Computed values

| compound | space group | system | functional | ionization potential [eV] |
|---|---|---|---|---|
| CaCu2GeS4 | I-42m | (100) surface, 14.5 Å film | r²SCAN | 5.16 |
| (10-11)-oriented Os2SrO6 surface | P-31m | 10.2 Å thick layer | HISS+SOC | 5.02 |
| (100)-oriented CuThPO surface | P4/nmm | 7.7 Å thick layer | BEEF-vdW | 3.52 |
| CsInBr3 | P-1 | (010) surface, 22.5 Å film | DFT-LDA | 6.04 |